Calculated properties

β-Ga2O3 (C2/m), Ca on Ga's site next to Zn on Ga's site, charge -1, spin 1/2, on the Ga site with 4 O at a mean 1.84 Å and the Ga site with 6 O at a mean 2.00 Å, about C1 symmetry, nucleus: Zn with 4 O at 1.88 to 1.97 Å, part of the defect, 1.97 Å from the atom with the most spin by DD-PBE0 on HSE06 geometries → ⁶⁷Zn quadrupolar coupling constant C_Q 28.6 MHz, N↑ − N↓ in the atom's Voronoi cell 0.006 electrons
wurtzite ZnO (P63mc), Cu on Zn's site next to Ga on Zn's site, charge +1, spin 1/2, about C1 symmetry, nucleus: Zn with 4 O at 1.96 to 1.99 Å, 3.17 Å from the atom with the most spin by HSE06 → ⁶⁷Zn quadrupolar coupling constant C_Q -3.37 MHz, EFG asymmetry parameter η 0.86, N↑ − N↓ in the atom's Voronoi cell 0.001 electrons, d-orbital spin population in the atom's PAW sphere 0.001 electrons
wurtzite GaN (P63mc), Sc on Ga's site next to Zn on Ga's site, charge 0, spin 1/2, about Cs symmetry, nucleus: Zn with 4 N at 1.97 to 2.22 Å, part of the defect, 2.22 Å from the atom with the most spin by PBEsol on HSE06 geometries → ⁶⁷Zn quadrupolar coupling constant C_Q 36.5 MHz, N↑ − N↓ in the atom's Voronoi cell 0.036 electrons
monoclinic InGaZnO4 (indium gallium zinc oxide) (P2/m), magnesium-tungsten pair (Mg_Zn–W_In), Ga and Zn ordered in rows, charge +2, spin 1/2, on the In site with 6 O at a mean 2.19 Å, about C1 symmetry, nucleus: Zn with 4 O at 1.96 to 2.06 Å, 3.57 Å from the atom with the most spin by HSE06 (remark: sensitive to the k-mesh) → ⁶⁷Zn quadrupolar coupling constant C_Q 10.0 MHz, EFG asymmetry parameter η 0.18, N↑ − N↓ in the atom's Voronoi cell 0.002 electrons, s-orbital spin population in the atom's PAW sphere 0.001 electrons, site-projected net spin of p character (PAW sphere) 0.001 electrons
wurtzite AlN, carbon-zinc pair (C_N–Zn_Al), charge -1, spin 1/2, about C3v symmetry, nucleus: Zn with 3 N at 2.00 Å and 1 C at 2.12 Å, part of the defect, 2.12 Å from the atom with the most spin by PBEsol on HSE06 geometries → ⁶⁷Zn quadrupolar coupling constant C_Q 29.9 MHz, N↑ − N↓ in the atom's Voronoi cell 0.114 electrons
sapphire (Al2O3), gallium-zinc pair (Ga_Al–Zn_Al), charge +1, spin 1, about C1 symmetry, nucleus: Zn with 6 O at 1.92 to 2.23 Å, part of the defect, 2.23 Å from the atom with the most spin by r2SCAN on HSE06 geometries (remark: HSE06, which gave the structure, may spread the hole too far) → ⁶⁷Zn quadrupolar coupling constant C_Q -9.92 MHz, N↑ − N↓ in the atom's Voronoi cell 0.184 electrons